Simulation summary

water-induced Ge–Si bond scission in aqueous Ge(OH)$_{3}$-SiH$_{3}$ (a molecular model of SiGe), 3 further explicit waters, in pure water, associative path by PBE0-D3(BJ)/SMD//B3LYP-D4 (remark: this method missed its lab check) -> G$_{rel}$ of the reactant complex (RC) at 25 °C, with the infinitely separated reactants set to zero 9.0 kJ/mol, G$_{rel}$ of the 1st intermediate (adduct, T = 25 °C, referenced to separated reactants) 80.0 kJ/mol, ΔG‡(TS2) with respect to the separated reactants for Ge–Si bond scission at 25 °C 162.8 kJ/mol, second-intermediate free energy referenced to the free reactants (bond broken, entering group bonded to the centre, 25 °C) 156.0 kJ/mol, Gibbs free energy change from the separated reactants to the product complex at 25 °C 5.2 kJ/mol